DFT results

r2SCAN run on MgZrRhZn (space group F4̄3m), (110) slab, 6.8 Å film finished: mean distance to the nearest neighbour = 2.700 Å, distance between the film's outermost nuclei = 4.852 Å, shortest distance between two atoms = 2.615 Å